Calculated properties

ordered Ga₀.₂Al₀.₈P (No. 44), +1% [010] uniaxial strain by r²SCAN => mh* (harmonic average over directions) 0.336 m_0
BaCa3O4 (C2/m) by PBE => mh* (harmonic average over directions) 0.979 m_0
PbFe₂ZrO₆ (No. 146) by PBEsol (remark: doubtful) => mh* (harmonic average over directions) 2.006 m_0
Bi₂RuTiO₆ (No. 148) by PBEsol (remark: doubtful: the gap is so narrow that the bands may be inverted) => mh* (harmonic average over directions) 1.560 m_0
CdZnAl4O8 (F-43m) by PBEsol (remark: doubtful) => mh* (harmonic average over directions) 0.882 m_0
KLaTi₂O₆ (No. 123), (100)-plane biaxial strain: -3% by LDA (remark: doubtful) => mh* (harmonic average over directions) 1.287 m_0
beta-NaFeO2-type magnesium silicon nitride, (010)-plane biaxial strain: +1% by PBE+D3 => mh* (harmonic average over directions) 1.415 m_0
sodium bromide (No. 63) by GLLB-SC => mh* (harmonic average over directions) 1.516 m_0